Task: estimate the r2SCAN+rVV10 result for Ni6Ru8IrCu [C2/m].
Answer: DOS near EF (about ±0.4 eV) 1.244 states/eV per atom and ΔE_mix vs. P2/m CuRu4Ni3 and P2/m IrRu4Ni3 3.322 meV atom⁻¹